formula  symmetry  system  theory  remark  formation energy [eV]
orthorhombic tridymite (silica)  C222₁  neutral vacant oxygen site (site 2 of 3), 36-atom cell, Si-rich  r²SCAN  doubtful: it includes the strain energy of another functional's geometry  0.8
monoclinic titanium platinum palladium silicide (Ti₃Pt₂Pd₃Si₈)  Pm  neutral vacant platinum site (11-fold site), 32-atom cell, from the pure elements  PET-MAD-S 1.6 (machine-learned potential)  -  2.4
orthorhombic ordered AlP₀.₂₅As₀.₇₅  Pmm2  neutral antisite arsenic on the phosphorus sublattice, 32-atom cell, from the pure elements  GGA-PBEsol  -  0.3
orthorhombic ordered Ti₀.₅Hf₀.₅O₂  Pmma  neutral vacant hafnium site, 24-atom cell, from the pure elements  GGA-PBE  doubtful  15.9
tetragonal ordered Hf₀.₂₅Zr₀.₇₅SiS  I4mm  neutral silicon self-interstitial, 24-atom cell, from the pure elements  GGA-PBEsol  -  4.8
tetragonal B₃AlP₄  P4̄m2  neutral antisite phosphorus on the boron sublattice (site 2 of 2), 32-atom cell, from the pure elements  PBEsol+D3(BJ)  doubtful: it includes the strain energy of another functional's geometry  2.1
orthorhombic titanium tantalum carbide (TiTaC)  Imma  neutral tantalum self-interstitial, 24-atom cell, from the pure elements  r²SCAN  -  8.4
trigonal scandium indium nitride (Sc₅InN₆)  P3̄m1  neutral vacant nitrogen site (site 1 of 3), 48-atom cell, from the pure elements  PET-OMat-S (machine-learned potential)  -  3.6